Simulation summary

## m-HfO2(001) on a-SiO2, Si atom (bonded to 4 O at 1.58 to 1.70 Å; 1.8 Å from the defect's centre; 1.1 Å into the amorphous SiO2 from the interface) at an O vacancy (charge +2; 0.6 Å into the amorphous SiO2 from the interface) in a stack
PBEsol ΔSCF on HSE06 geometries results
remark: atoms' shifts narrowly missed their lab check; one small model of the interface; atoms move off their sites; the frozen core made Si's shifts 12% too large in test molecules
core-level Si 2p binding-energy shift (relative to the mean line inside the amorphous SiO2 without the defect): 0.72 eV
initial-state part of the Si 2p shift (relative to the mean line inside the amorphous SiO2 without the defect): 1.11 eV
final-state (screening) part of the Si 2p shift (relative to the mean line inside the amorphous SiO2 without the defect): -0.39 eV

## amorphous In-Ga oxide (In:Ga = 1:1), Ga atom (bonded to 5 O at 1.81 to 2.09 Å), defect-free, quenched sample 8
HSE06 on r2SCAN geometries results
remark: such values missed their lab check; a learned potential made the glass
quadrupole coupling C_Q of ⁷¹Ga: -15.9 MHz

## Si–N bond-breaking reaction between OH⁻ and a cluster mimicking silicon nitride (SiF3-NHSiH3) under aqueous conditions, etchant 1 mol dm⁻³, 1 additional explicit solvent water, associative mechanism
r2SCAN-D4/SMD//B3LYP-D4 results
remark: this method missed its lab check; with so few waters the barrier may be far off; ωB97M-V's Si-N barriers are far below those from measured etch rates
Gibbs energy barrier at 25 °C (largest rise from the reactants or any minimum reached first): 59.6 kJ/mol
log10 of the Eyring rate per bond in s⁻¹ (25 °C, 1 mol/L of etchant): 2.4

## OH-covered m-ZrO2(001) with 7.5 nm⁻² bridge-bonded OH, after one-for-one Br-for-OH exchange of 1.9 OH nm⁻², reaction OH(surface) + HBr(g) → Br(surface) + H2O(g), 1.07 nm² supercell
(RPA+rSE)@PBEsol//r2SCAN+rVV10 results
remark: not checked against measurements; rSE may overbind here
mean reaction energy (from zero up to this coverage): 0.06 eV

## amorphous mixed oxide of indium, gallium and zinc in the atomic proportions 1:1:4, Zn atom (bonded to 4 O; 3.37 Å from the defect) at an O vacancy (charge 0; the missing O was bonded to 3 Zn; nearest metals Zn at 1.6 Å, Zn at 1.7 Å, Zn at 2.1 Å, Zn at 3.0 Å and Zn at 3.0 Å)
DFT (r2SCAN) results
remark: not checked against measurements; a learned potential made the glass; with the core hole its sign may differ
initial-state Zn 1s binding-energy shift (relative to its element's mean in the defect-free film): -0.05 eV
initial-state Zn 1s binding-energy shift (relative to the same atom without the defect): 0.08 eV

## OH-terminated α-cristobalite SiO2(101) with 4.9 OH nm⁻² as single silanols, reaction O-InMe2* + glycol → O-InMe(OCH2CH2OH)* + CH4 (co-reactant's ligand exchange; following O-H* + InMe3 → O-InMe2* + CH4; the grafted In is bonded to one O and one OH of the surface), cell area 1.63 nm²
r2SCAN+rVV10 results
remark: charges from the smooth valence density
Bader charge of the reacting In atom at the transition state: 1.62 e
Bader charge of the reacting C atom at the transition state: -0.41 e

## elementary reaction TiI4* → TiI3* + I* on the Si-terminated (111) surface of C54-phase TiSi2 at a preadsorbed H coverage of 17.6 nm⁻², supercell area of 1.36 nm²
rev-vdW-DF2 results
remark: this method missed its lab check on clean surfaces' barriers; the layer has a lower arrangement that the search missed; the saddle has no imaginary mode on a rigid slab; the surface itself rearranges; the layer rearranges into a lower form than its reference; the search may have missed a lower arrangement of the layer; may include a further rebuilding of the surface; it binds differently on the clean surface; the clean surface's value is doubtful
energy of the transition state less that on the clean surface, both relative to the gas: 1.59 eV

## amorphous mixed oxide of indium, gallium and zinc in the atomic proportions 2:3:1, O atom (bonded to 2 In and 2 Ga; 2.89 Å from the defect) at interstitial H (charge +1; as a hydroxyl; nearest metals Ga at 2.4 Å, Ga at 2.5 Å, Ga at 2.9 Å, Ga at 2.9 Å and In at 3.4 Å)
LAK on r2SCAN geometries results
remark: such values missed their lab check; a learned potential made the glass; the sign means little, as η is near 1
quadrupole coupling C_Q of ¹⁷O: 3.05 MHz

## transition state 2 for oxidative attack of aqueous H2O2 on the Ge-Si bond of the SiGe model cluster GeH2(SiH3)-SiH3, 1 further explicit water, etchant at 1 mol/L, multistep oxidation; at this point: Ge-O forms, Ge-Si breaks and O-O breaks
B3LYP-D4/C-PCM results
Ge-Si distance (bond to the leaving group): 2.445 Å
magnitude of the imaginary frequency: 193 cm-1
Ge-O distance (forming bond): 2.747 Å
angle between the forming bond and the bond to the leaving group: 43 degrees

## a-Ta3N5, one N2 molecule, deepest energy well in a single cell, centered 2.73 Å from the closest atom of the undisturbed matrix, with a closest contact of 2.56 Å between N and Ta
rev-vdW-DF2 on r2SCAN+rVV10 geometries results
remark: not checked against measurements; a learned potential made the glass; for the intact gas, which may also react with the glass
solution energy (from the free gas, negative if bound): -0.04 eV

## low-density a-InGaZnO4 (ρ = 5.24 g/cm³), O atom (bonded to 4 In; 2.84 Å from the defect) at an O vacancy with one H 2.5 Å away (charge -1; as H on metal; the missing O was bonded to 1 In and 2 Zn; the metals nearest to the vacant site are Zn at 1.2 Å, In at 1.9 Å, Zn at 2.8 Å, Ga at 3.1 Å and Ga at 3.4 Å)
DFT (r2SCAN) results
remark: not checked against measurements; a learned potential made the glass; metals trap two of the electrons, and in HSE06 such forms are almost never as stable as charge +1; without the cell's charged background, about 0.2 eV higher per unit of positive charge; with the core hole its sign may differ
initial-state O 1s binding-energy shift (relative to its element's mean in the defect-free film): -0.12 eV
initial-state O 1s binding-energy shift (relative to the same atom without the defect): -0.45 eV

## amorphous In-Ga-Zn oxide (In:Ga:Zn = 1:4:1), In atom (bonded to 5 O; to 6 O without the defect; 2.54 Å from the defect) at an O vacancy holding one H (charge +1; as H on metal; the missing O was bonded to 1 In and 3 Ga; nearest metals Ga at 1.9 Å, Ga at 2.1 Å, Ga at 2.5 Å, In at 2.5 Å and Ga at 3.2 Å)
DFT (r2SCAN) results
remark: not checked against measurements; a learned potential made the glass; without the cell's charged background, about 0.2 eV higher per unit of positive charge; with the core hole its sign may differ
initial-state In 1s binding-energy shift (relative to its element's mean in the defect-free film): 0.36 eV
initial-state In 1s binding-energy shift (relative to the same atom without the defect): 0.30 eV

## missing O atom with N added, near the boundary of amorphous ZrO2 on amorphous SiO2, depth in a-ZrO2 = 1.2 Å, relative to interface 1
DFT (r2SCAN) results
remark: one site in one model; a metastable level in HSE06; the same calculation in HSE06 missed its lab check
transition level above valence band of amorphous ZrO2 (0/-1): 1.22 eV

## amorphous mixed oxide of indium, gallium and zinc in the atomic proportions 2:1:1, Ga atom (neighbours O at 1.79, 1.86, 1.87 and 1.92 Å; nearest metal In at 3.02 Å; 3.35 Å from the defect) at interstitial H (charge +1; as a hydroxyl; nearest metals Ga at 2.4 Å, Ga at 2.6 Å, Ga at 2.8 Å, In at 3.1 Å and Zn at 3.1 Å)
DFT (r2SCAN) results
remark: such values missed their lab check; a learned potential made the glass
quadrupole coupling C_Q of ⁷¹Ga: -15.6 MHz
field-gradient asymmetry η: 0.75

## dissociation step Mo(PF3)6(ad) → Mo(PF3)5(ad) + PF3(ad) on β-Mo2N(001) with mixed Mo/N termination
RPBE//rev-vdW-DF2 results
remark: a lower path, on which other bonds change too, may exist; only an estimate, as no saddle converged; further bonds break past the saddle
energy of the transition state relative to the gas-phase reactant: 2.41 eV

## 4H-SiC (P63mc), Cl on C's site next to Ti on Si's site, 4H polytype, charge 0, spin 1/2, on the quasi-cubic site of C and the quasi-cubic site of Si, about Cs symmetry, nucleus: Si with 3 C at 1.82 to 1.84 Å and 1 Cl at 2.24 Å, 3.84 Å from the atom with the most spin, mean of 2 alike
hybrid DFT (HSE06) results
remark: the ground state is unsure; the isotropic part lacks core polarization
isotropic ²⁹Si hyperfine coupling a: -10.3 MHz
axial ²⁹Si hyperfine coupling b (A∥ = a + 2b): -1.11 MHz